DFT results

Formula; System; Functional; Remark; Bond length Cu-H [Å]
bare Cu(100); "surface Cu atom (bonded to H and 8 Cu, and to Si of the adsorbate; 0.1 Å above the adsorbate-free surface's top heavy atom; Cu-Cu 2.45 to 2.68 Å, Cu-adsorbate Si 2.41 Å) beside reacted SiH4 (split into SiH2 (on Cu) and 2 × H (on Cu)), coverage 0.99 per nm²"; r2SCAN+rVV10; other products may be lower; 1.67